intermetallic Mg4Ag5Bi (space group P4/mmm), Pb on the Bi site, 1 out of 4 by r2SCAN (remark: doubtful) → mean density of states in a window of roughly ±0.4 eV centred on EF 0.258 states/eV per atom
CuAl2-type Ta2Ni by HISS → mean density of states in a window of roughly ±0.4 eV centred on EF 0.637 states/eV per atom
calcium vanadium nitride (Ca2VN3) (space group Cmc21), Mo on the vanadium site, 1 out of 6 by r2SCAN+rVV10 → net magnetic moment of the simulation cell (spin only) 1 μ_B, maximum local spin moment 0.314 μ_B
copper(II) tantalate(100) slab (space group Imm2), d_slab = 5.7 Å by r2SCAN+D3(BJ)-ATM → maximum local spin moment 0.644 μ_B
intermetallic TaCuZn2 (space group P4mm) by HSE06 → calculated electronic band gap 0.00 eV
mercury zinc telluride (HgZnTe2) (space group Pmn21), (100) face, d_slab = 6.6 Å by r2SCAN → E_vac − E_CBM 3.81 eV
aluminum cobalt silicide (AlCo7Si8) (space group P1), middle pair by HSE06 → calculated HOMO-LUMO energy gap ΔEHL 0.000 eV
LaIrGe2Si (space group I4mm) by MS0 (remark: doubtful: it includes the strain energy of another functional's geometry) → formation enthalpy -0.74 eV/atom
cesium palladium hydride (Cs2PdH2) (space group I4/mmm), neutral H-site vacancy, 25-atom host supercell, chemical potentials taken from the elemental phases by r2SCAN → E_form 1.48 eV
Li4V4Os4Sn3Pb (space group P-43m) by r2SCAN → electron band mass 0.74 m_e
Hg2Zn2SeTe3(11-20) slab (space group P3m1), d_slab = 10.9 Å by WC → E_vac − E_CBM 4.28 eV
lithium indium diselenide (space group I41/amd) by HISS → volume per atom 21.7 Å³/atom
intermetallic TaNbV10 (space group C2/m) by PET-OMAD-S (machine-learned potential) → formation enthalpy 0.03 eV/atom
niobium tungsten sulfide (Nb3WS8) (space group Cm), vanadium on the Nb site (site 2 of 3), 1 out of 9 by rVV10 → lattice parameter a 5.757 Å, b-axis length 3.324 Å, c-axis length 24.48 Å, average distance from the dopant site to its 6 nearest neighbors 2.428 Å, per-atom volume change ΔV/V0 -0.589 %
Cd4ZnSeTe4 (space group R3m) by Stillinger-Weber (force field) → bulk modulus B0 47 GPa
InAl3As3Sb(11-20) slab (space group R3m), d_slab = 10.4 Å by r2SCAN → ionization potential (IP) 5.22 eV